NbTiHf2N [#123] was studied in r2SCAN, where its principal EFG component Vzz at the Hf site equals -21.5 ×10²¹ V/m², its asymmetry parameter η of the Hf EFG tensor equals 0.00, its magnitude of the Hf quadrupole coupling constant equals 1755 MHz, its max. NQR freq. (Hf) equals 376 MHz, its principal EFG component Vzz at the Ti site equals -8.17 ×10²¹ V/m² and its asymmetry parameter η of the Ti EFG tensor equals 0.00.
Within r2SCAN+U, NpPb2RbCl8 [#10] is found to have an enthalpy of formation of -1.83 eV per atom.
HgPb2S3 [#12] was studied in r2SCAN+rVV10, where its average Bader charge of Pb equals 1.07 e, its average Bader charge of Hg equals 0.59 e and its average Bader charge of S equals -0.91 e.
Ag8Ba2Se7 [#31] was studied in r2SCAN, where its atomic volume equals 24.7 Å^3/atom.
BaSr2MgBr8 [P2/m] was studied in r2SCAN + SOC, where its spin-orbit-induced spin splitting in the valence band equals 0.00 meV, its k-linear spin-splitting coefficient of the valence band equals 0.00 eV Å, its conduction-band spin splitting Δc equals 0.00 meV and its conduction band spin splitting parameter αc equals 0.00 eV Å.
C20H28AuS6 [#2] was studied in r2SCAN+rVV10, where its imaginary dielectric function ε2 (interband only) at 0.5 eV equals 0.00, its imaginary dielectric function ε2 (interband only) at 0.75 eV equals 2.7, its imaginary dielectric function ε2 (interband only) at 1 eV equals 3.4, its imaginary dielectric function ε2 (interband only) at 1.25 eV equals 0.28, its imaginary dielectric function ε2 (interband only) at 1.5 eV equals 0.49 and its imaginary dielectric function ε2 (interband only) at 2 eV equals 0.08.
Within r2SCAN+rVV10, KRbSb2S4 [#5] is found to have an electron effective mass at 5° from the a axis of 0.45 m0, a conduction-band effective mass along b of 0.47 m0 and a me* (5° from c*) of 4.1 m0.
La2SbSe5 [Pbam] was studied in r2SCAN+rVV10, where its La 5d projected DOS at the Fermi level (states/eV per La atom) equals 0.047, its La 4f projected DOS at the Fermi level (states/eV per La atom) equals 0.044, its Sb 5s projected DOS at the Fermi level (states/eV per Sb atom) equals 0.24, its Sb 5p projected DOS at the Fermi level (states/eV per Sb atom) equals 0.043 and its Se 4p projected DOS at the Fermi level (states/eV per Se atom) equals 0.33.
Within r2SCAN, Pt2IrCr [#99] is found to have an abs(m_spin) on Cr (SOC) of 2.55 μB.
Within r2SCAN shifted to the HSE06 gap, LaBa2SbO6 [#148] is found to have a long-wavelength refractive index of 1.94, a high-frequency relative permittivity of 3.76, an index of refraction at 589 nm of 1.97, a Δn(λ → ∞) of 0.018, a double refraction for 589 nm light of 0.019 and an Abbe no. of 43.
Tutton salt Tl2Co(SeO4)2·6H2O was studied in r2SCAN+U, where its principal EFG component Vzz at the Tl site equals -3.47 ×10²¹ V/m², its asymmetry parameter η of the Tl EFG tensor equals 0.86, its principal EFG component Vzz at the Co site equals 10.5 ×10²¹ V/m², its asymmetry parameter η of the Co EFG tensor equals 0.32, its magnitude of the Co quadrupole coupling constant equals 107 MHz and its max. NQR freq. (Co) equals 22.6 MHz.
Within r2SCAN, Pd2BaSi [#166] is found to have an imaginary dielectric function ε2 (interband only) at 0.5 eV of 8.4, an imaginary dielectric function ε2 (interband only) at 0.75 eV of 9.1, an imaginary dielectric function ε2 (interband only) at 1 eV of 7.4, an imaginary dielectric function ε2 (interband only) at 1.25 eV of 6.2, an imaginary dielectric function ε2 (interband only) at 1.5 eV of 8.3 and an imaginary dielectric function ε2 (interband only) at 2 eV of 10.
Within r2SCAN, Pt6Sr2BP [#166] is found to have a shear modulus μ of 30.7 GPa, a Young's modulus of 85.9 GPa, a Poisson's coefficient ν of 0.40, a crystallographic density Dx of 12.9 g/cm3, a bulk modulus (K) of 137 GPa and an A^U of 2.4.
CaAu3Sn2 [C2/m] was studied in r2SCAN, where its principal EFG component Vzz at the Ca site equals 1.45 ×10²¹ V/m², its asymmetry parameter η of the Ca EFG tensor equals 0.20, its magnitude of the Ca quadrupole coupling constant equals 1.43 MHz and its max. NQR freq. (Ca) equals 0.306 MHz.
Within r2SCAN, Li2Ca2US6 [C2/m] is found to have a principal EFG component Vzz at the Li site of -0.097 ×10²¹ V/m², an asymmetry parameter η of the Li EFG tensor of 0.44, a magnitude of the Li quadrupole coupling constant of 0.094 MHz, a max. NQR freq. (Li) of 0.049 MHz, a principal EFG component Vzz at the Ca site of 1.02 ×10²¹ V/m² and an asymmetry parameter η of the Ca EFG tensor of 0.26.
Within r2SCAN, NaLiPd2F6 [R3] is found to have an effective mass of conduction electrons within the a–b plane of 6.5 m0 and an electron m* (∥ c) of 3.2 m0.
Within r2SCAN, Sr2ZnSi2 [C2/m] is found to have a Sr 4d projected DOS at the Fermi level (states/eV per Sr atom) of 0.40, a Zn 3d projected DOS at the Fermi level (states/eV per Zn atom) of 0.005 and a Si 3p projected DOS at the Fermi level (states/eV per Si atom) of 0.16.
Within r2SCAN, Cu3Na2RbP2 [#166] is found to have an atomic volume of 20.3 Å^3/atom.
Within r2SCAN, Nb5S4 [#87] is found to have an unscreened free-electron (Drude) plasma energy of 3.11 eV, a minimum unscreened plasma energy over polarizations of 2.61 eV, a lowest plasmon energy of 22.55 eV, a solar absorptivity of the opaque material of 44 %, a T_vis of a 10 nm film of 24 % and a spectral width of the hyperbolic regime of 0.00 eV.
Au2ZrY [#38] was studied in r2SCAN, where its imaginary dielectric function ε2 (interband only) at 3 eV equals 7.7 and its imaginary dielectric function ε2 (interband only) at 5 eV equals 7.4.
Within r2SCAN, TiNbPdAl [P4mm] is found to have an average atomic basin volume of titanium from Bader analysis of 12.4 Å3, an average atomic basin volume of niobium from Bader analysis of 20.3 Å3, an average atomic basin volume of palladium from Bader analysis of 21.1 Å3 and an average atomic basin volume of aluminum from Bader analysis of 10.4 Å3.
PtKRbP2 [#63] was studied in r2SCAN+rVV10, where its m*h,∥c equals 0.14 m0 and its hole mass along the a-axis equals 34 m0.
CaBi3O4Br3 [I4mm] was studied in r2SCAN+rVV10, where its electron effective mass equals 0.34 m0.
turquoise (CuAl6(PO4)4(OH)8·4H2O) was studied in r2SCAN+U, where its magnetization equals 0.025 T.